Computed values

Within PBE0-D3(BJ)//ωB97X-D3(BJ), the gas-phase dissociative ionization e⁻ + Mn(OH)(hfac) → Mn(hfac)⁺ + OH + 2 e⁻ (hfac: hexafluoroacetylacetonato) (remark: not checked against measurements) is found to have a thermodynamic energy threshold E_thr at 0 K of 11.28 eV.
the gas-phase dissociative ionization e⁻ + MnCp(C2H4)(CO)2 → MnCp(C2H4)(CO) + CO⁺ + 2 e⁻ was studied in PBE0-D3(BJ)//ωB97X-D3(BJ) (remark: not checked against measurements; the double hybrid and the other functionals disagree; a ground state's spin is unsure), where its thermodynamic energy threshold E_thr at 0 K equals 15.42 eV.
the gas-phase dissociative ionization e⁻ + SnH2(NMe2)2 → SnH2(NMe2)⁺ + NMe2 + 2 e⁻ was studied in CCSD(T)//ωB97X-D3(BJ) (remark: not checked against measurements), where its thermodynamic energy threshold E_thr at 0 K equals 9.15 eV.
Within ωB97M-V//ωB97X-D3(BJ), the gas-phase dissociative ionization e⁻ + Co(iPr-amd)2 → Co(iPr-amd)⁺ + iPr-amd + 2 e⁻ (iPr-amd: N,N'-diisopropylacetamidinato) (remark: not checked against measurements) is found to have a thermodynamic energy threshold E_thr at 0 K of 10.11 eV.
Within CCSD(T)//ωB97X-D3(BJ), the gas-phase dissociative ionization e⁻ + PdCpF → PdCp⁺ + F + 2 e⁻ (remark: not checked against measurements; a ground state's spin is unsure) is found to have a thermodynamic energy threshold E_thr at 0 K of 10.73 eV.
Within PBE0-D3(BJ)//ωB97X-D3(BJ), the gas-phase dissociative ionization e⁻ + Te(NHMe)(NEtMe) → Te(NHMe)⁺ + NEtMe + 2 e⁻ (remark: not checked against measurements; a ground state's spin is unsure) is found to have a thermodynamic energy threshold E_thr at 0 K of 9.44 eV.
the gas-phase dissociative ionization e⁻ + Cu(nacnac)(NCMe) → Cu(nacnac)⁺ + MeCN + 2 e⁻ (NCMe: acetonitrile, nacnac: N,N'-dimethyl-2,4-pentanediiminato) was studied in B2GP-PLYP-D3(BJ)//ωB97X-D3(BJ) (remark: not checked against measurements; spin-contaminated), where its thermodynamic energy threshold E_thr at 0 K equals 7.91 eV.
Within r2SCAN-D4//ωB97X-D3(BJ), the gas-phase dissociative electron attachment e⁻ + Ru(vtms)(CO)3 → Ru(vtms)(CO)2⁻ + CO (vtms: vinyltrimethylsilane) (remark: not checked against measurements) is found to have a thermodynamic energy threshold E_thr at 0 K of -0.01 eV.
Within B2GP-PLYP-D3(BJ)//ωB97X-D3(BJ), the gas-phase dissociative electron attachment e⁻ + TeMe(NHtBu) → TeMe⁻ + NHtBu (remark: not checked against measurements) is found to have a thermodynamic energy threshold E_thr at 0 K of 0.43 eV.
the gas-phase dissociative ionization e⁻ + LaCl3(SMe2) → LaCl2(SMe2)⁺ + Cl + 2 e⁻ was studied in CCSD(T)//ωB97X-D3(BJ) (remark: not checked against measurements), where its thermodynamic energy threshold E_thr at 0 K equals 10.62 eV.
the ionizing electron–Sc(OAc)3 collision in the gas phase that yields the Sc(OAc)2 cation, a neutral OAc fragment and 2 free electrons was studied in r2SCAN-D4//ωB97X-D3(BJ) (remark: not checked against measurements), where its thermodynamic energy threshold E_thr at 0 K equals 10.96 eV.
Within r2SCAN-D4//ωB97X-D3(BJ), the gas-phase ion-pair formation e⁻ + Zr(OMe)4(PH3) → Zr(OMe)3(PH3)⁺ + OCH3⁻ + e⁻ (remark: not checked against measurements) is found to have a thermodynamic energy threshold E_thr at 0 K of 7.76 eV.